{"formula": "orthorhombic intermetallic Ba3Rh2Bi4", "sg": "I212121, orthorhombic", "case": "nonmagnetic calculation", "xc": "r2SCAN meta-GGA", "volumetric mass density [g/cm3]": 8.13, "E_coh per atom [eV atom⁻¹]": 3.49, "density of states at the Fermi energy [per eV per atom]": 0.703}